[GGA-PBEsol] (11-20) In2NSb surface (R3m, rhombohedral), 3.9 Å thin film: computed smallest direct gap = 1.066 eV